DFT results

We ran r²SCAN+rVV10 on Mg4TeSe2S (P63/mmc) and found that its formation energy is -1.37 eV per atom.